Within r2SCAN+U, MoYO3 (Pnma) is found to have an electron effective mass for density of states calculations of 1.2 m_e, a 300 K effective density of conduction-band states NC of 3.2e+19 cm^-3, a separation between the lowest conduction band and the next one of the same spin of 0.35 eV, a hole eff. mass of 4.1 m_e, a valence-band density-of-states effective mass of 5.6 m_e and a VB effective density of states at 300 K of 3.3e+20 cm^-3.
K2As3 (Fmmm) was studied in hybrid DFT (HSE06), where its computed minimum direct energy gap equals 0.84 eV and its computed Eg^SOC equals 0.82 eV.
GaZnCu3 (Cmcm) was studied in DFT (r2SCAN), where its atomic volume equals 12.9 Å3/atom.
Within DFT (r2SCAN), In2RhZr (Cmcm) is found to have a ΔHf of -0.52 eV per atom.
Within r2SCAN+rVV10, ULa2Se5 (Pnma) is found to have a hole effective mass along the b axis of 0.85 m_e and a mh* (∥ c) of 4.1 m_e.
Al2CuSr2 (Immm) was studied in DFT (r2SCAN), where its minimum Cu–Al interatomic distance equals 2.61 Å and its minimum Sr–Al interatomic distance equals 3.35 Å.
SrAl3B4O12 (R32) was studied in DFT (r2SCAN), where its average electron effective mass equals 8.70 m_e.
Within hybrid DFT (HSE06), PdTa2Se7 (C2/m) is found to have a computed Eg^SOC of 0.00 eV.
Li3GaRh2O6 (C2/m) was studied in DFT (r2SCAN), where its me* at 16° from [101] equals 2.2 m_e, its electron m* (∥ b) equals 3.3 m_e and its me* at 14° from [10−1] equals 3.6 m_e.
Within r2SCAN+rVV10, AgTe3 (Im-3m) is found to have a stiffness coefficient c11 of 125 GPa, a stiffness coefficient c12 of 27.4 GPa and a stiffness coefficient c44 of 13.8 GPa.
Fr2PuCl6 (P-3m1) was studied in r2SCAN+U, where its m(Pu) equals 3.87 Bohr magnetons.
Within hybrid DFT (HSE06), Bi24O41As2 (P222) is found to have a computed Eg^SOC of 2.42 eV.
PuBa4Cl10 (I4/m) was studied in r2SCAN+rVV10, where its average electron effective mass equals 0.97 m_e.
C13H16BF2NO3 (P1) was studied in r2SCAN+rVV10, where its computed band gap equals 2.52 eV.
ZrMnTe4 (P2/m) was studied in r2SCAN+rVV10, where its magnetic moment per atom equals 0.54 μB per atom.
Within DFT (r2SCAN), LaY3Ni8 (R3m) is found to have an average Bader charge of La of 1.06 e, an average Bader charge of Y of 1.49 e and an average Bader charge of Ni of -0.69 e.
Within r2SCAN+rVV10, CH4FMgNa3O7P2 (P21/m) is found to have a stiffness coefficient c46 of -1.7 GPa.
CuCaSb (P63/mmc) was studied in DFT (r2SCAN), where its interband contribution to ε2 at 0.5 eV equals 0.00, its interband contribution to ε2 at 0.75 eV equals 0.00, its interband contribution to ε2 at 1 eV equals 0.05, its interband contribution to ε2 at 1.25 eV equals 0.34, its interband contribution to ε2 at 1.5 eV equals 1.6 and its interband contribution to ε2 at 2 eV equals 25.
Within DFT (r2SCAN), Zn4AuY (P-6m2) is found to have an Y-4d N(EF) per eV per Y atom of 0.85, an Au-5d N(EF) per eV per Au atom of 0.065 and a Zn-3d N(EF) per eV per Zn atom of 0.007.
Within hybrid DFT (HSE06), VTiO3 (R-3) is found to have a highest V on-site moment magnitude within atom-centered spheres of 2.08 Bohr magnetons.
Within DFT (r2SCAN), InNaSi2O6 (C2/c) is found to have an average Bader volume of Na of 8.3 Å^3, an average Bader volume of In of 11.2 Å^3, an average Bader volume of Si of 2.8 Å^3 and an average Bader volume of O of 15.2 Å^3.
Within r2SCAN+U+rVV10 shifted to the HSE06 gap, CrBiCsCl6 (C2) is found to have a refractive index at 21° from [001] at a wavelength of 589 nm of 1.74, an index of refraction along b at a wavelength of 589 nm of 1.78 and a refractive index at 589 nm in a direction 23° from the a axis of 1.79.
Within r2SCAN+rVV10, C18H15NO5 (Cc) is found to have a C 2p orbital occupancy per atom of 2.7, a carbon 2p band centre (filled states only, valence band top at zero) of -5.46 eV, a H 1s orbital occupancy per atom of 0.7, a hydrogen 1s band centre (filled states only, valence band top at zero) of -5.93 eV, an O 2p orbital occupancy per atom of 4.4 and an oxygen 2p band centre (filled states only, valence band top at zero) of -5.19 eV.
Cr2EuNaO8 (I-4m2) was studied in r2SCAN shifted to the HSE06 gap, where its optical absorption edge at 1 μm⁻¹ (direct transitions only) equals 3.17 eV, its computed absorption edge offset above Eg equals 0.04 eV, its optical absorption edge at 10 μm⁻¹ (direct transitions only) equals 3.28 eV, its absorption coefficient at 589 nm from direct transitions equals 0.00 per μm and its ideal solar cell efficiency for a 0.5 μm thick absorber with direct absorption only equals 2.9 %.